Computed values

r²SCAN predicts that orthorhombic AsFeMo (space group No. 62) has an atomic volume of 13.6 Å³ per atom.
r²SCAN gives hexagonal AlPtZr (space group No. 190) a zirconium 4d density of states at the Fermi energy per eV per zirconium atom of 1.01, a platinum 5d density of states at the Fermi energy per eV per platinum atom of 0.25 and an aluminum 3p density of states at the Fermi energy per eV per aluminum atom of 0.41.